Simulation summary

With r2SCAN+rVV10, we obtain for a (311)-oriented surface of Sc₅O₇ (C2/m) an E_surf of 1.23 J m⁻².
With r2SCAN, we obtain for a (001)-oriented surface of LaY₁₇Bi₆O₃₆ (P1) an E_surf of 0.91 J m⁻².
With r2SCAN, we obtain for a (111)-oriented surface of beta-HgCrO₄ (ISPIN = 1) an E_surf of 0.34 J m⁻².
With r2SCAN+rVV10, we obtain for a (210)-oriented surface of HgTe (F4̄3m) an E_surf of 0.35 J m⁻².
With r2SCAN, we obtain for a (010)-oriented surface of Ti₃Nb₂B₆ (Cmmm) an E_surf of 2.89 J m⁻².
Calculations on a (110)-oriented surface of In₂TeS₂ (Cc) with r2SCAN+rVV10 (remark: may be polar) yield an E_surf of 0.50 J m⁻².
Calculations on a (211)-oriented surface of MoSi2-type Au₂Al (I4/mmm) with r2SCAN yield an E_surf of 0.95 J m⁻².
Calculations on a (202̄1)-oriented surface of LaNiZn (P6̄2m) (ISPIN = 1) with r2SCAN yield an E_surf of 1.03 J m⁻².
Calculations on a (001)-oriented surface of Ca₁₆NiSi₇O₃₂ (P1) with r2SCAN yield an E_surf of 1.01 J m⁻².
Calculations on a (101)-oriented surface of CF-type CaAl₂O₄ with r2SCAN+rVV10 yield an E_surf of 1.96 J m⁻².
With r2SCAN, we obtain for the (10-10) surface of Zr2TiN (P63/mmc) an E_surf of 1.79 J m⁻².
With r2SCAN, we obtain for the (211) surface of Ni7GeSi16 (Fm-3m) (no spin) an E_surf of 1.03 J m⁻².
Calculations on a (110)-oriented surface of Nb₅W₄ (I4/mmm) with r2SCAN yield an E_surf of 2.79 J m⁻².
Calculations on a (100)-oriented surface of Cs₂ZrO₃ (Cmcm) with r2SCAN yield an E_surf of 0.34 J m⁻².
With r2SCAN, we obtain for a (131)-oriented surface of Ta₂Be₃ (Cmcm) an E_surf of 3.03 J m⁻².
With r2SCAN, we obtain for a (001)-oriented surface of Li₂ZrO₃ (C2/m) (remark: may be polar) an E_surf of 2.62 J m⁻².
Calculations on a (011̄8)-oriented surface of Li₂Mg₂Cu (R3̄m) with LDA yield an E_surf of 0.91 J m⁻².
With r2SCAN, we obtain for a (112)-oriented surface of SrPdAl₆ (P4/mmm) an E_surf of 1.20 J m⁻².
With r2SCAN, we obtain for a (010)-oriented surface of M-NdTaO₄ an E_surf of 0.79 J m⁻².
With r2SCAN+rVV10, we obtain for a (001)-oriented surface of ordered Mg₀.₅Zn₀.₅Te (P4̄m2) an E_surf of 0.48 J m⁻².
Calculations on a (010)-oriented surface of Ga₁₆MoSi₁₅O₄₈ (P312) with r2SCAN yield an E_surf of 1.22 J m⁻².
Calculations on the (10-10) surface of La3BeInS7 (P63) with r2SCAN yield an E_surf of 0.69 J m⁻².
With r2SCAN, we obtain for a (21̄1̄2)-oriented surface of rosiaite-type SrSb₂O₆ an E_surf of 1.08 J m⁻².
With r2SCAN, we obtain for a (032̄)-oriented surface of AuGe₁₅Te₈Se₈ (P1) (remark: perhaps lowered by a distortion) an E_surf of 0.21 J m⁻².
With r2SCAN, we obtain for a (112̄0)-oriented surface of Fe₄CoAl₂ (R3̄m) an E_surf of 2.22 J m⁻².
Calculations on a (021)-oriented surface of Zr₃ZnGa₃ (Cmcm) with r2SCAN yield an E_surf of 1.83 J m⁻².
With r2SCAN, we obtain for the (111) surface of Ba8W7N24Se (P1) an E_surf of 0.65 J m⁻².
Calculations on a (010)-oriented surface of Li₅ReN₄ (Pmmn) with r2SCAN yield an E_surf of 1.02 J m⁻².
Calculations on a (230)-oriented surface of Ag₂BeSiS₄ (Pc) with r2SCAN (remark: perhaps lowered by a distortion) yield an E_surf of 0.33 J m⁻².
With r2SCAN, we obtain for a (001)-oriented surface of Ba₄MgSn₁₁O₁₆ (Pm) an E_surf of 0.39 J m⁻².
Calculations on a (221)-oriented surface of sigma-phase Nb₂Pt with r2SCAN yield an E_surf of 2.56 J m⁻².
Calculations on a (111)-oriented surface of spinel ZnRh₂O₄ with r2SCAN yield an E_surf of 1.75 J m⁻².